Calculated properties

Calculations on H interstitial near the interface of coherent Si0.5Ge0.5 on Si(001) (7.4 Å into Si0.5Ge0.5 from interface 1, bonded to 1 Ge + 1 Si at charge +1 and to 1 Si at charge -1) with DFT-r2SCAN (remark: one site in one model; one charge is only metastable; the same calculation in HSE06 missed its lab check) yield an E(0/-1) − EV, with EV of Si0.5Ge0.5 of -0.19 eV.
With TASK, we obtain for H_i near the SiO2/Si0.5Ge0.5(001) interface, Si0.5Ge0.5 strained to Si (1.8 Å from interface 1 in a-SiO2, bonded to 1 Si for q = +1 and to 1 Si for q = -1) (remark: one site in one model; the same calculation in HSE06 missed its lab check) an E(0/-1) − EV, with EV of Si0.5Ge0.5 of 0.15 eV.